Q: What does MACE-MPA-0 (machine-learned potential) give for TiIn2AlO6 [R3] (+1% biaxial strain in the (0001) plane)?
A: The E_strain is 2.214 meV per atom and the mean in-plane stress σ∥ (positive = tensile) is 3.145 GPa.

Task: estimate the DFT (PBEsol) result for Ag₆Cu [C2/m, monoclinic] (+3.6% shear deformation between [100] and [010]).
Answer: E_strain 3.472 meV per atom and τ 1.992 GPa